G0W0@r2SCAN gives Ba2SrTeO6 [R-3, rhombohedral] a calculated band gap by G0W0 of 6.20 eV.